DFT results

Mo(110), with half a layer of O in threefold hollows (2×1), surface Mo atom (bonded to 2 O and 10 Mo, and to N of the adsorbate; 1.0 Å below the adsorbate-free surface's top heavy atom) beside the adsorbed product of the step SiMe3(NMe2) → SiMe3* + NMe2*, coverage 0.89 per nm²
functional: r2SCAN+rVV10
remark: the product may have lower forms
shortest bond length Mo-O: 2.05 Å
longest bond length Mo-O: 2.09 Å
shortest bond length Mo-Mo: 2.60 Å
longest bond length Mo-Mo: 3.22 Å
bond length Mo-N (to the adsorbate): 2.21 Å